- monoclinic ZnSnN2 [No. 8]: DFT-LDA (remark: doubtful: it includes the strain energy of another functional's geometry) total energy with respect to the Pna21-ordered phase 114.5 meV atom⁻¹